r2SCAN predicts that Ni$_6$Ca$_2$P$_5$ [#139] has a V$_{zz}$ at the Ca nucleus of -0.46 ×10²¹ V/m², an EFG asymmetry parameter η at the Ca site of 0.00, a Ca quadrupolar coupling constant C$_Q$ (absolute value) of 0.450 MHz and a highest NQR transition frequency for Ca of 0.096 MHz. r2SCAN with spin–orbit coupling predicts that C4H6CdO2S4 [C2/c] has a valence-band spin splitting Δ$_v$ of 0.00 meV, a valence-band spin-splitting strength α$_v$ of 0.00 eV Å, a conduction-band spin splitting Δ$_c$ of 0.00 meV and a spin-splitting coefficient α for conduction electrons of 0.00 eV Å. r2SCAN predicts that GaIn$_2$Au$_5$ [#1] has a CIELAB lightness L* of 89, a colour parameter a* of 1, a b* of 1 and a colour coordinate C* (CIELAB) of 1. r2SCAN gives Au$_6$Mg$_8$Sc [#148] a scandium 3d occupation number per atom of 2.0, an E$_F$-referenced center of mass of the occupied Sc 3d partial DOS of -2.43 eV, a gold 5d occupation number per atom of 9.8 and an E$_F$-referenced center of mass of the occupied Au 5d partial DOS of -5.13 eV. r2SCAN+rVV10 predicts that ThIBr [#156] has a mean atomic volume of 32.6 Å³/atom. r2SCAN predicts that Zn$_8$Ag$_4$Mg [#25] has a reflectance dip wavelength of 540 nm and a reflectance at the dip of 62 %. r2SCAN with spin–orbit coupling predicts that BiLa$_2$H$_2$I [#164] has a split-off energy Δ$_{so}$ of 1.31 eV, a valence-band spin splitting Δ$_v$ of 0.00 meV, a valence-band spin-splitting strength α$_v$ of 0.00 eV Å, a conduction-band spin splitting Δ$_c$ of 0.00 meV and a spin-splitting coefficient α for conduction electrons of 0.00 eV Å. r2SCAN+rVV10 gives UNd$_2$Se$_5$ [#62] an effective hole mass parallel to b of 0.71 m0 and an effective hole mass along the crystallographic c axis of 4.6 m0. r2SCAN+U gives MnCaO$_2$ [#166] a bulk/shear modulus ratio of 2.05, a v$_l$ of 7.24 km/s, a v$_t$ of 3.94 km/s, an average acoustic velocity of 4.39 km/s, a θ$_D$ of 567 K and a minimal lattice thermal conductivity (k$_{min}$) of 1.6 W/m·K. r2SCAN predicts that Y$_6$CN$_2$S$_2$ [#12] has a mean imaginary part of the interband dielectric function from 800 to 2500 nm of 12. r2SCAN shifted to the HSE06 gap predicts that syngenite K$_2$Ca(SO$_4$)$_2$·H$_2$O has a direct optical absorption onset E$_{onset}$ at 1 μm⁻¹ of 8.67 eV, a theoretical offset of the absorption onset above the band gap of 1.22 eV, a direct optical absorption onset E$_{onset}$ at 10 μm⁻¹ of 9.24 eV, a linear absorption coefficient (direct transitions, 589 nm) of 0.00 per μm and a theoretical maximum power conversion efficiency of a 0.5 μm thick solar cell from direct absorption of 0.0 %. r2SCAN predicts that MnLi$_7$N$_4$ [#137] has a basal-plane hole effective mass of 1.5 m0. r2SCAN gives PbNi$_2$Er$_2$ [#65] an intensity reflection coefficient at 450 nm of 53 %, an intensity reflection coefficient at 550 nm of 49 %, an intensity reflection coefficient at 633 nm of 54 % and an intensity reflection coefficient at 650 nm of 55 %. r2SCAN predicts that SrMgSn [Pnma] has a C11 of 84.5 GPa, a C12 of 16.9 GPa, a C13 of 17.0 GPa, a C22 of 85.8 GPa, a C23 of 32.5 GPa and a C33 of 58.2 GPa. r2SCAN+rVV10 shifted to the HSE06 gap predicts that ScY$_2$Rb$_3$Se$_6$ [#12] has an index of refraction at 589 nm for light polarized perpendicular to the ab-plane of 2.34, an index of refraction for b-polarized light (589 nm) of 2.50 and a refractive index at 589 nm for light polarized along a of 2.50. r2SCAN+U shifted to the HSE06 gap predicts that ScNi$_2$BiO$_6$ [#146] has a theoretical offset of the absorption onset above the band gap of 0.29 eV, a direct optical absorption onset E$_{onset}$ at 10 μm⁻¹ of 3.19 eV, a linear absorption coefficient (direct transitions, 589 nm) of 0.00 per μm and a theoretical maximum power conversion efficiency of a 0.5 μm thick solar cell from direct absorption of 8.4 %.